Computed values

HSE gives intermetallic HfFe2 [Fd-3m, cubic] (remark: doubtful: it includes the strain energy of another functional's geometry) a formation energy per atom of -0.07 eV per atom. SevenNet-l3i5 (machine-learned potential) predicts that Ce2LiCuO2S2 [P21/m, monoclinic] has a formation energy per atom of -2.16 eV per atom.